Computed values

ordered Sn0.125Ge0.875 (space group P-4m2, tetragonal), neutral Sn antisite on the Ge site (Sn(Ge)) (site 1 of 4), supercell size: 32 atoms, chemical potential limit: Sn-rich by r2SCAN => formation energy E_f 0.21 eV
CoCu2(11-20) slab (space group P-6m2, hexagonal), 3.7 Å slab by PET-OMat-S (machine-learned potential) => surface energy γ 1.90 J/m2
Mg2ZnO3 (space group Cmc21), (100) surface, 9.8 Å film by r2SCAN => E_vac − E_VBM 5.61 eV
In3Ga2As3Sb2(1 0 0) slab (space group Imm2, orthorhombic), 4.3 Å slab by PET-MAD-S 1.6 (machine-learned potential) => surface energy γ 0.44 J/m2